Simulation summary

| formula | case | functional | remark | result |
|---|---|---|---|---|
| bare Ru(0001) | Cl atom (bonded to Ta, and to Ru of the surface; one of 2 alike) of intact adsorbed TaCl5, coverage 0.99 per nm² | r²SCAN ΔSCF on r²SCAN+rVV10 geometries | not checked against measurements | ΔEB(Cl 2p3/2) + Φ(adsorbate-free surface), relative to the average over 5 Cl bonded to Ta in gaseous TaCl5 -1.88 eV; initial-state part of the Cl 2p3/2 shift (relative to Cl bonded to Ta in gaseous TaCl5, a mean over 5 such atoms, after adding the adsorbate-free surface's work function) 0.62 eV; final-state (screening) part of the Cl 2p3/2 shift (relative to Cl bonded to Ta in gaseous TaCl5, a mean over 5 such atoms, after adding the adsorbate-free surface's work function) -2.50 eV |
| 4H-silicon carbide | La(Si) defect, quasicubic silicon position in the 4H lattice, uncharged, 1 unpaired e⁻, defect conc. 1 x 10^20 cm^-3 | PBEsol (partly with r²SCAN force constants) + T-matrix and Boltzmann transport | the same calculation in r2SCAN missed its lab check; leaves out scattering by the defect's spin or reorientation; from a small supercell, whose images affect the defect strongly; the force constants are rough; sensitive to a small gap between the defect's levels | average inverse relaxation time for phonon-defect scattering at 2 THz (force-constant change ΔK only) 2.7 ns⁻¹; average inverse relaxation time for phonon-defect scattering at 3 THz (force-constant change ΔK only) 39 ns⁻¹; average inverse relaxation time for phonon-defect scattering at 4 THz (force-constant change ΔK only) 520 ns⁻¹; average inverse relaxation time for phonon-defect scattering at 6 THz (force-constant change ΔK only) 140 ns⁻¹; average inverse relaxation time for phonon-defect scattering at 8 THz (force-constant change ΔK only) 110 ns⁻¹; average inverse relaxation time for phonon-defect scattering at 12 THz (force-constant change ΔK only) 67 ns⁻¹ |
| a single In adatom at a B step (with a triangular microfacet) of Au(111) | - | r²SCAN+rVV10 | - | distance to the closest Au atom at the foot of the step 2.81 angstrom; Bader charge at the foot of the step 0.66 e; Hirshfeld local magnetic moment magnitude at the bottom of the step 0.00 Bohr magnetons |
| AlH(CH3)I adsorbed on Al/Cu-terminated θ-CuAl2 (101) slab | - | rev-vdW-DF2 | this method missed its lab check | adsorption energy, with more negative values meaning stronger binding -1.65 eV; formation energy (reference phases: Al(s), CH4(g), HI(g), H2(g)) -1.55 eV |